Computed values

Bi and Ho on each other's sites in K4Ho3BiTe8 (R-3m) (charge: 0) was studied in r²SCAN+rVV10, where its defect formation energy E$_{form}$ of a closely spaced antisite pair equals -0.02 eV.
Within r2SCAN, the strontium–tantalum anti-site defect pair in α-strontium metatantalate (charge: 0) is found to have a defect formation energy E$_{form}$ of a closely spaced antisite pair of 5.49 eV.
Within r2SCAN, Co and Fe on each other's sites in FeCo3 (Fm-3m) (charge: 0) is found to have a defect formation energy E$_{form}$ of a closely spaced antisite pair of -0.24 eV.
The gallium–manganese anti-site defect pair in Mn$_{2}$Ga$_{5}$ (P4/mbm) (charge: 0) was studied in r2SCAN, where its defect formation energy E$_{form}$ of a closely spaced antisite pair equals 1.65 eV.
Within r2SCAN, the bismuth–copper anti-site defect pair in Bi$_{2}$Cu$_{2}$O$_{2}$SeS (P4mm) (charge: 0) is found to have a defect formation energy E$_{form}$ of a closely spaced antisite pair of 2.92 eV.
The copper–silicon anti-site defect pair in Zr$_{3}$Cu$_{4}$Si$_{4}$ (Immm) (charge: 0) was studied in r2SCAN, where its defect formation energy E$_{form}$ of a closely spaced antisite pair equals 1.29 eV.
The indium–palladium anti-site defect pair in YPdIn (P$\bar{6}$2m) (charge: 0) was studied in r2SCAN, where its defect formation energy E$_{form}$ of a closely spaced antisite pair equals 1.18 eV.
Within r2SCAN, the oxygen–sulfur anti-site defect pair in hexagonal lanthanum oxysulfide (charge: 0) is found to have a defect formation energy E$_{form}$ of a closely spaced antisite pair of 2.93 eV.
The magnesium–vanadium anti-site defect pair in columbite-type magnesium metavanadate (charge: 0) was studied in r2SCAN, where its defect formation energy E$_{form}$ of a closely spaced antisite pair equals 1.76 eV.
Within r2SCAN, Co and Ni on each other's sites in CoNiSi4 (P4/mmm) (charge: 0) is found to have a defect formation energy E$_{form}$ of a closely spaced antisite pair of 0.04 eV.
The palladium–titanium anti-site defect pair in Heusler Pd$_{2}$TiIn (charge: 0) was studied in r2SCAN, where its defect formation energy E$_{form}$ of a closely spaced antisite pair equals 0.70 eV.
The arsenic–antimony anti-site defect pair in CuSbAs$_{2}$ (I$\bar{4}$2d) (charge: 0) was studied in r²SCAN+rVV10, where its defect formation energy E$_{form}$ of a closely spaced antisite pair equals 0.26 eV.
Bi and W on each other's sites in Bi2WO6 (Pca21) (charge: 0) was studied in r2SCAN, where its defect formation energy E$_{form}$ of a closely spaced antisite pair equals 2.15 eV.
The germanium–antimony anti-site defect pair in trigonal GST124 (charge: 0) was studied in r²SCAN+rVV10, where its defect formation energy E$_{form}$ of a closely spaced antisite pair equals 0.09 eV.
The calcium–tantalum anti-site defect pair in calcium metatantalate (CaTa$_{2}$O$_{6}$) (Pnma) (charge: 0) was studied in r2SCAN, where its defect formation energy E$_{form}$ of a closely spaced antisite pair equals 3.80 eV.
Within r2SCAN, the copper–titanium anti-site defect pair in gamma-TiCu (P4/nmm) (charge: 0) is found to have a defect formation energy E$_{form}$ of a closely spaced antisite pair of 1.87 eV.
The antimony–selenium anti-site defect pair in rhombohedral antimony selenide (R$\bar{3}$m) (charge: 0) was studied in r²SCAN+rVV10, where its defect formation energy E$_{form}$ of a closely spaced antisite pair equals 1.59 eV.
The nitrogen–tantalum anti-site defect pair in orthorhombic tantalum(V) nitride (charge: 0) was studied in r2SCAN (remark: ends as another defect, in which an exchanged atom lies far from the site that it was given), where its defect formation energy E$_{form}$ of a closely spaced antisite pair equals 10.98 eV.
The copper–antimony anti-site defect pair in BaCuSb (P6$_{3}$/mmc) (charge: 0) was studied in r²SCAN+rVV10, where its defect formation energy E$_{form}$ of a closely spaced antisite pair equals 2.46 eV.
Within r2SCAN, the cobalt–zirconium anti-site defect pair in Zr$_{3}$Co (Cmcm) (charge: 0) is found to have a defect formation energy E$_{form}$ of a closely spaced antisite pair of 1.67 eV.
Br and O on each other's sites in GdOBr (P4/nmm) (charge: 0) was studied in r²SCAN+rVV10, where its defect formation energy E$_{form}$ of a closely spaced antisite pair equals 6.40 eV.
The indium–palladium anti-site defect pair in LaPdIn$_{4}$ (Cmcm) (charge: 0) was studied in r2SCAN, where its defect formation energy E$_{form}$ of a closely spaced antisite pair equals 1.18 eV.
The cadmium–selenium anti-site defect pair in zinc-blende cadmium selenide (F$\bar{4}$3m) (charge: 0) was studied in r²SCAN+rVV10, where its defect formation energy E$_{form}$ of a closely spaced antisite pair equals 4.92 eV.
Within r2SCAN, the copper–antimony anti-site defect pair in ε-tricopper antimonide (Pmmn) (charge: 0) is found to have a defect formation energy E$_{form}$ of a closely spaced antisite pair of 0.85 eV.